Calculated properties

compound, space group, system, functional, remark, result
MgCu2GeTe4, "I-42m, #121", "As(Te), 5% As", r2SCAN meta-GGA, -, a-axis length 6.139 Å; unit-cell edge length c 11.91 Å; average nearest-neighbor distance at the 4-coordinate dopant site 2.425 Å; ΔV_atom/V_atom -1.379 %
ZrSSe, "P2/m, #10", "v(Zr)^{0} (next to 2 S and 4 Se), 24-atom cell, from the pure elements", DFT-LDA, doubtful: it includes the strain energy of another functional's geometry, E_f 7.11 eV
VMoRu, P4/nmm, "(100) surface, 7.5 Å film", BEEF-vdW, -, WF 4.08 eV
Zn4P2SbAs5, Cm, -, SG4, doubtful: it includes the strain energy of another functional's geometry, Zn2PSb3–Zn2PAs3 mixing energy (Cmc21 endmembers as reference) -2.628 meV per atom
CuWO4, P21/c, "(001) surface, 10.5 Å film", N12, not the ground state, electron affinity χ 6.47 eV
BeHg2Te3, "P3m1, #156", -, CAM-B3LYP, -, calculated widest DOS gap near the Fermi level EF 2.879 eV; calculated electronic gap between occupied and empty levels 2.879 eV
Ta12Ag2Ir13, Cm, close pair, HSE06 hybrid DFT, -, density of states within about 0.4 eV of the Fermi energy 0.506 states/eV per atom
Sc5As4Se(110) surface, "I4/m, #87", 18.1 Å film, r2SCAN+D3(BJ)-ATM, -, density of states within about 0.2 eV of the Fermi energy 0.235 states/eV per atom